DFT results

HF2⁻-mediated Si–O bond scission in the SiO2 model cluster Si(OH)3-OSi(OH)3 in water (no further explicit waters, etchant at 1 mol/L, associative path) was studied in ωB97M-V/SMD//B3LYP-D4 (remark: this method missed its lab check; with so few waters the separated reactants lie too high, so the etchant seems too reactive), where its ΔE_el(separated reactants → reactant complex) equals -72.3 kJ mol⁻¹, its electronic energy of the first transition state (Si-F bond formation) relative to the separated reactants equals -36.2 kJ mol⁻¹, its electronic energy ΔE of the addition intermediate referenced to the free reactants equals -61.4 kJ mol⁻¹, its E_elec(TS2, Si–O breaking and H transfer) − E_elec(separated reactants) equals -28.7 kJ mol⁻¹ and its ΔE_elec of the product complex vs. separated reactants equals -56.8 kJ mol⁻¹.
A Zn atom (neighbours O at 1.89, 2.04 and 2.09 Å; nearest metal Zn at 2.56 Å; 2.07 Å from the defect) at an O vacancy (charge +1; the missing O was bonded to 1 In, 1 Ga and 2 Zn; nearest metals Zn at 1.8 Å, Zn at 2.1 Å, In at 2.1 Å, Ga at 2.4 Å and Zn at 3.5 Å) in amorphous InGaZnO_x (In/Ga/Zn molar ratio 1/1/2) was studied in HSE06 on r²SCAN geometries (remark: not checked against measurements; a learned potential made the glass; it may ionize in a larger cell; the isotropic part lacks core polarization; this form is never the stable one in HSE06), where its isotropic part of the ⁶⁷Zn hyperfine interaction equals 212 MHz, its ⁶⁷Zn hyperfine coupling A_xx (smallest-magnitude principal value) equals 200 MHz, its ⁶⁷Zn hyperfine principal value (intermediate in magnitude) equals 204 MHz and its largest-magnitude principal component of the zinc-67 hyperfine interaction equals 231 MHz.
a Ti vacancy in a stack of monoclinic ZrO2(010) between TiN(001) electrodes with 5.5 more O per nm² (4.3 Å inside the electrode from interface 1, at a site bonded to 6 N, 9.2×10¹³ per cm²) was studied in LAK (remark: one site in one model; not checked against measurements), where its formation energy at the electrode's Fermi level (against hcp Ti) equals 2.64 eV.
An ordered monolayer of the carboxylic acid C9H18O2 (R-COOH → RCOO* + ½ H2, R = octyl) on clean Co(0001) (4.76 molecules per nm², 1 per cell) was studied in optB88-vdW on rev-vdW-DF2 geometries (remark: not checked against measurements), where its per-molecule reaction energy ΔE_r (from the uncoated surface and gaseous reactant, ΔE_r < 0 favorable) equals -2.02 eV.
wurtzite GaN with La on 4.17% of the cation sites (stress-free, one quasi-random Ga46La2N48 cell, single domain) was studied in LDA (remark: not checked against measurements), where its elastic constant C11 equals 334 GPa, its elastic constant C12 equals 135 GPa, its elastic constant C13 equals 106 GPa, its elastic constant C33 equals 371 GPa and its elastic constant C44 equals 86 GPa.
Within LAK on r²SCAN geometries, an O atom (bonded to 2 In and 1 Zn; 3.93 Å from the defect) at an O vacancy holding one H (charge -1; as H on metal; the missing O was bonded to 1 In and 3 Zn; nearest metals Zn at 1.9 Å, Zn at 2.0 Å, Zn at 2.1 Å, In at 2.1 Å and Zn at 3.0 Å) in amorphous In-Zn oxide (In:Zn = 1:3) (remark: such values missed their lab check; a learned potential made the glass; it may ionize in a larger cell; metals trap two of the electrons, and in HSE06 such forms are almost never as stable as charge +1) is found to have a ¹⁷O C_Q of 3.62 MHz.
Within r²SCAN on HSE06 geometries, the aluminum self-interstitial in AlN (charge +2, spin 1/2, about C3v symmetry, nucleus: Al with 3 N at 1.83 Å and 6 Al at 2.41 Å, part of the defect and with the most spin) (remark: this charge is never the stable one; the isotropic part lacks core polarization) is found to have a ²⁷Al Fermi contact coupling A_iso of 1005 MHz and a ²⁷Al dipolar hyperfine coupling b (A_∥ = a_iso + 2b) of 47.9 MHz.
The reaction Mg(C5H5)2(g) + NH2* → NH(MgC5H5)* + C5H6(g) (exchange with a surface group; the two bonds swap partners) at a surface Ga atom on otherwise clean In0.25Ga0.75N(10-10) (a neighbouring N bears H, 1.39 nm² cell) was studied in r²SCAN+rVV10 (remark: not checked against measurements; one random arrangement of the alloy), where its energy change on going from the separated reactants to the separated products equals -0.35 eV, its reaction energy to the adsorbed product state, referenced to the separated reactants, before desorption equals -1.43 eV and its E_des of the gaseous product equals 1.08 eV.
A free-standing [10-10] nanowire (d = 1.2 nm) of MoP (P-6m2) (44 atoms per repeat, as Mo22P22, 300 K, current along the wire, by projection on atomic spheres) was studied in r²SCAN (remark: magnetic here, unlike the bulk, perhaps spuriously; functionals differ widely on its moments; the k-mesh may miscount a channel), where its G_undercoordinated/G_total (ballistic) equals 66.0 %.
Al on La's site in hexagonal La2O3 (P-3m1) (charge +1, spin 1/2, about Cs symmetry, nucleus: La with 7 O at 2.34 to 2.80 Å, 2.8 Å from the atom with the most spin, mean of 2 alike) was studied in HSE06, where its spin density integrated over the atom's Voronoi cell equals -0.005 electrons, its p contribution to the site's PAW-sphere spin magnetisation equals -0.001 electrons, its d-projected spin magnetization within the atom's PAW sphere equals -0.002 electrons and its f-projected spin magnetization within the atom's PAW sphere equals -0.001 electrons.
Within harmonic transition-state theory on rev-vdW-DF2, Al/Co-terminated CoAl(110): AlH3(N(CH3)3)* -> AlH3* + N(CH3)3* (remark: this method missed its lab check on barriers; it probably has a faster way to split) is found to have a log10 of the forward rate constant in s⁻¹ at 200 °C of 6.4, a log10 of the forward rate constant in s⁻¹ at 300 °C of 7.8, a log10 of the forward rate constant in s⁻¹ at 400 °C of 8.7, a common logarithm of the rate constant of the back reaction in s⁻¹ per site, at 300 °C and unit coverages of 9.3 and a log10 of the fraction of gas-phase collisions with the surface that lead to reaction at 300 °C of 0.0.
Within r²SCAN+rVV10, the reaction Si-O + HCl → Si-Cl + H-O of one molecule with one Si-O bond in phosphosilicate glass (PSG) with P:Si = 1:8 (Si32P4O74 model) (at one 1.61 Å bond picked as typical, with the attacked Si bonded to 4 O, and the leaving O to 2 Si at an angle of 158° to the bond, at the transition state) (remark: the glass is a bond-switching model) is found to have a wavenumber of the imaginary mode with the remaining glass immobilised of 103 cm⁻¹, a Si–O distance for the scissile bond (attacked to departing atom) of 1.89 Å, a Si···Cl separation of the attacked centre and the guest molecule's Cl of 2.36 Å, a d(Cl_molecule–H_transferred) of 1.85 Å and a r(leaving O···transferred H) of 1.03 Å.
Within DD-r²SCAN, the fluorine-vacancy pair (F(O)–V(Hf)) in ZrHfO4 (Pc) (an ordered alloy, in its lowest form at each charge) (remark: not checked against measurements) is found to have a relaxation volume (charge state -3, electron reservoir at the VBM) of 7.2 Å^3, a V_rel (q = -3, E_F = CBM) of 0.7 Å^3, a strain derivative of the defect formation energy, dE_f/dε, for biaxial tension in the (001) plane, q = -3, E_F at the VBM of -73 meV/% and a strain derivative of the defect formation energy under uniaxial tension along [100], charge state -3, Fermi level at the VBM of 31 meV/%.
Within HSE06 on r²SCAN geometries, an O atom (bonded to 1 In, 2 Ga and 1 Zn; 3.24 Å from the defect) at interstitial H (charge -1; as a hydroxyl; nearest metals Ga at 2.3 Å, Ga at 2.4 Å, Ga at 2.7 Å, Zn at 2.7 Å and Zn at 2.7 Å) in glassy InGaZnO4 (remark: such values missed their lab check; a learned potential made the glass; the structure isn't a minimum in HSE06; it may ionize in a larger cell; metals trap two of the electrons, and in HSE06 such forms are almost never as stable as charge +1; includes a lasting rearrangement of the glass) is found to have a ¹⁷O C_Q of 2.08 MHz.
ordinary Hf–O bond in the vicinity of the interface of amorphous HfO2 on amorphous InGa3Zn2O8 (1.6 Å into the amorphous HfO2 from interface 2, total charge 0, reaction: Hf-O + HF → Hf-F + H-O) was studied in r²SCAN (remark: one path at one site in one model; the start was held apart, and is no minimum; a doubtful saddle; no saddle lies above both ends; more than one step, with one saddle converged; not checked against measurements), where its E_a (forward) equals 0.00 eV.
Within r²SCAN+rVV10, the reaction SiH2* → SiH* + H* (decomposition of an adsorbed fragment; the group's H moves to a surface Si atom that is bonded to its site) bridging neighbouring atoms of two dimers in one row (Si and Ge) on otherwise unpassivated Si(001)-(2×1) (2.36 nm² cell) is found to have an E_ZPE(TS) − E_ZPE(initial state) of -0.08 eV.
the reaction Ti(CH3CH(CH3)O)4(NH2)* + H* → Ti(CH3CH(CH3)O)3(NH2)* + CH3CH(CH3)OH* on N/Ti-terminated TiN(100) was studied in harmonic transition-state theory on r²SCAN+rVV10//rev-vdW-DF2 (remark: the same calculation in rev-vdW-DF2 missed its lab check on barriers; the saddle is only one stage's, and another may be higher; the barrier may be too low, as DFT didn't follow the whole path; DFT didn't follow the whole path), where its log10 of the forward rate constant in s⁻¹ at 200 °C, per site at unit coverages equals -6.3, its log10 of the forward rate constant in s⁻¹ at 300 °C, per site at unit coverages equals -2.8, its log10 of the forward rate constant in s⁻¹ at 400 °C, per site at unit coverages equals -0.3 and its common logarithm of the rate constant of the back reaction in s⁻¹ per site, at 300 °C and unit coverages equals 2.4.
Within ωB97M(2)//PBE0-D3(BJ), the gas-phase reaction TaBr5 → TaBr4 + Br (remark: not checked against measurements) is found to have a molar enthalpy of reaction at 298 K of 275.5 kJ mol⁻¹.
Within r²SCAN + harmonic transition-state theory, interstitial oxygen (O(i)) diffusion in TiSi2 (Fddd) (with a the shortest axis and c the longest, in the fastest direction, along [100], under 1 bar each of H2O and H2, as if the solution stayed dilute and no compound formed) (remark: not checked against measurements; reaching this path from the most stable site may cost more) is found to have a common logarithm of the permeability coefficient in atoms per metre per second at 100 °C of -3.7, a common logarithm of the permeability coefficient in atoms per metre per second at 400 °C of 7.0 and a common logarithm of the permeability coefficient in atoms per metre per second at 800 °C of 12.1.
R-stacked bilayer MoSe2 sliding from the AbA BcB to the AbA CaC configuration (at +2% biaxial strain, sites lettered from the bottom, anions in capitals) was studied in optB86b-vdW (remark: not checked against measurements; sensitive to the choice of valence shells), where its line energy of a shear domain wall in the Frenkel-Kontorova model equals 0.880 eV/nm, its line energy of a tensile domain wall in the Frenkel-Kontorova model equals 1.414 eV/nm and its domain wall width w_tensile (FK model) equals 5.57 nm.
Within transition-state theory on rev-vdW-DF2//r²SCAN+rVV10, the reaction O-H* + AlCl3 → O-AlCl2* + HCl (first ligand exchange) on amorphous SiO2 with 4.1 OH per nm² (1.45 nm² cell) (remark: r2SCAN+rVV10 missed its lab check on barriers; a lower path may exist; one patch of a glass that a learned potential made; the products lie above the transition state) is found to have a log10 k (s⁻¹) for barrier crossing from the adsorbed state, 100 °C of 4.5, a log10 k (s⁻¹) for barrier crossing from the adsorbed state, 200 °C of 6.0, a log10 k (s⁻¹) for barrier crossing from the adsorbed state, 300 °C of 7.0 and a log10 k (s⁻¹) for barrier crossing from the adsorbed state, 400 °C of 7.7.
Within r²SCAN, monoclinic (P21/c) ZrO2 with Al on 12.5% of the cation sites and F on 6.25% of the anion sites (stress-free, one quasi-random Zr28Al4O60F4 cell) (remark: not checked against measurements) is found to have a mean high-frequency relative permittivity of 4.54.
Within PBEsol, a single Cr adatom on Si(111), with one H on each top Si atom (remark: the same calculation in r2SCAN+rVV10 missed its lab check on metal adatoms) is found to have a ΔE_ads from the free atom (negative = exothermic) of -1.701 eV.
An O atom (bonded to 3 Ga; 2.53 Å from the defect) at an O vacancy holding one H (charge -1; as H on metal; the missing O was bonded to 3 Ga; nearest metals Ga at 1.1 Å, Ga at 1.6 Å, Ga at 2.5 Å, Ga at 3.1 Å and Ga at 3.4 Å) in glassy Ga2O3 was studied in LAK on r²SCAN geometries (remark: such values missed their lab check; a learned potential made the glass; metals trap two of the electrons, and in HSE06 such forms are almost never as stable as charge +1), where its ¹⁷O C_Q equals 5.04 MHz.
an unsupported (-111) nanosheet comprising 6 cationic layers of m-HfO2 (P21/c) (bare, doped with 2 N for O and 1 O vacancy per 44 Å² cell, dopants in the second cation layer) was studied in one-shot HSE06 on r²SCAN+rVV10 orbitals and geometries (remark: not checked against measurements; the k-mesh can miss a band edge), where its IP (surface near the dopants) equals 7.68 eV, its IP (far surface) equals 7.35 eV, its electron affinity (EA) at the face closest to the dopants equals 3.22 eV, its electron affinity E_ea of the film face away from the dopants equals 2.89 eV and its computed VBM–CBM gap (counting any surface states) equals 4.5 eV.
wurtzite Al0.67Sc0.33N with Ga on 8.33% of the cation sites ((0001) film at -2% biaxial strain, one quasi-random Al28Sc16Ga4N48 cell, lowest unconstrained path found for polarization reversal in 48 formula units) was studied in r²SCAN+rVV10 (remark: not checked against measurements), where its ΔE_sw (switching barrier) equals 75.7 meV per formula unit.
The reaction [C4H4N]* + Hf(NMe2)4 → NMe2* + [C4H4N]Hf(NMe2)3* (Hf(NMe2)4 = tetrakis(dimethylamido)hafnium) at a full inhibitor layer of pyrrole (bound by pyrrole → C4H4N* + ½ H2; 4.0 per nm²) on clean Cu(111) (1.48 nm² cell, gas at 10 Pa) was studied in transition-state theory on rev-vdW-DF2//r²SCAN+rVV10 (remark: not checked against measurements; with estimated vibrations), where its log10 of the rate constant from the adsorbed state in s⁻¹ at 250 °C equals -8.6.
Within r²SCAN ΔSCF on HSE06 geometries, a C atom (bonded to 4 Si at 1.88 to 1.98 Å; 2.0 Å from the defect's centre; 1.3 Å into the 4H-SiC from the interface at the Si face (0001) of 4H-SiC) at a Si dangling bond (backed by three C) (charge -1; 0.5 Å into the 4H-SiC from the interface at the Si face (0001) of 4H-SiC) in a stack of SiO2/4H-SiC stack with (0001) and (000-1) interfaces (model 2) (remark: atoms' shifts narrowly missed their lab check; one small model of the interface) is found to have a defect-induced shift in the C 1s binding energy of the same atom of -0.84 eV.
Within transition-state theory on optB88-vdW//r²SCAN+rVV10, Mo(CO)6 adsorbed on a full inhibitor layer of iodoethane (bound by EtI → C2H4* + I* + ½ H2; 2.7 per nm²) on clean W(110) (1.48 nm² cell, gas at 10 Pa) (remark: not checked against measurements; with estimated vibrations) is found to have a log10 of the equilibrium site occupancy (fraction of sites) by the intact molecule at 250 °C, neglecting reactions of -8.2.
Within PBEsol (partly with r²SCAN force constants) + T-matrix and Boltzmann transport, Ru on Al's site in α-Al2O3 (R-3c) (charge -1, no free-carrier scattering, averaged over directions) (remark: the same calculation in r2SCAN missed its lab check on dopants that give free carriers; the defect's scattering is probably a little low) is found to have a phonon thermal conductivity at 300 K and a defect density of 1 × 10¹⁷ cm⁻³ of 36.4 W/(m·K), a lattice thermal conductivity at 300 K for a defect concentration of 1 × 10¹⁸ cm⁻³ of 36.3 W/(m·K), a κ_ph (T = 300 K, n_def = 1 × 10¹⁹ cm⁻³) of 34.9 W/(m·K), a lattice thermal conductivity (LTC) with 1 × 10^20 defects/cm^3 at T = 300 K of 27.4 W/(m·K) and a 300 K lattice thermal conductivity at a defect density of 1E21 cm-3 of 13.8 W/(m·K).
The etch step *ReF3 + *F → ReF4(g) (the Re is an adatom, and takes F from the terrace) on Re(0001) with 3.8 F per nm² on its terrace (1.05 nm² cell) was studied in transition-state theory on rev-vdW-DF2//r²SCAN+rVV10 (remark: not checked against measurements; a structure isn't fully relaxed; the path was followed in a higher electronic state; the products lie above the transition state), where its log10 of the rate constant (s⁻¹) from an intermediate at 25 °C equals 2.2, its log10 of the rate constant (s⁻¹) from an intermediate at 250 °C equals 6.9 and its log10 of the rate constant (s⁻¹) from an intermediate at 600 °C equals 9.4.
An O atom (bonded to 4 In; 2.43 Å from the defect) at an O vacancy holding one H (charge -1; as H on metal; the missing O was bonded to 3 In; nearest metals In at 1.4 Å, In at 2.1 Å, In at 2.3 Å, Zn at 2.9 Å and Zn at 3.3 Å) in amorphous InGaZnO_x (In/Ga/Zn molar ratio 4/2/3) was studied in LAK on r²SCAN geometries (remark: such values missed their lab check; a learned potential made the glass; it may ionize in a larger cell; metals trap two of the electrons, and in HSE06 such forms are almost never as stable as charge +1), where its ¹⁷O C_Q equals 3.34 MHz.